First-principles data

crystal	space group	theory	elastic Debye temperature [K]
InLaTe2	R3m	PBEsol	149.8
barium calcium tantalum sulfide Ba2CaTaS6	C2/m, #12	PBEsol	212.8
lanthanum indium copper oxide La3InCu4O8	R-3m, #166	PET-OMAD-S (machine-learned potential)	288.5
Cd2SnSiP4	I-4, #82	PBEsol	323.5
SiGe4C	P3m1, #156	HSEsol	447.6
TiNbMo6	Amm2	PBEsol	432.1
iridium bismuth phosphide IrBiP	P2_1/c, #14	PBEsol	319.9
K2GaH5	P4/mmm	vdW-DF3-opt1	367.5